DFT results

Ag6PbO5 (I4mm) by r²SCAN (remark: doubtful: it relaxed to a cell whose proportions differ from the given one's by over 8%) → volume 15.2 Å³ per atom